{"formula": "ordered Sn2.5Ge0.5C2", "sg": "Cm", "xc": "MACE-MPA-0 (machine-learned potential)", "average volume per atom [Å^3/atom]": 18}
{"formula": "PtTi3Si4", "sg": "Pm", "xc": "DFT-r2SCAN", "density of states within about 0.2 eV of the Fermi energy [states/eV per atom]": 0.559}
{"formula": "HfGa2-type Al2Ti", "case": "biaxially strained by +1.5% in the (001) plane", "xc": "DFT-r2SCAN", "lattice parameter a [angstrom]": 4.008, "lattice parameter c [angstrom]": 23.93, "calculated density [g/cm3]": 3.518, "mean nearest-neighbour (NN) spacing [angstrom]": 2.734, "shortest Ti nearest-neighbour distance [angstrom]": 2.738, "maximum distance from Ti to its first-shell neighbors [angstrom]": 3.011, "experimental value": "unstrained Al2Ti (I41/amd): density 3.512 g/cm³ (X-ray density); unstrained Al2Ti (η, HfGa2 type, I41/amd): a = 3.971 Å"}
{"formula": "PtF4", "sg": "I41md", "case": "+1.5% uniaxial strain along [110], other dimensions held", "xc": "DFT-PBEsol", "remark": "doubtful: the cell may not be fully relaxed", "E(ε) − E(0) [meV/atom]": 0.062, "uniaxial normal stress (compression negative) [GPa]": 1.123}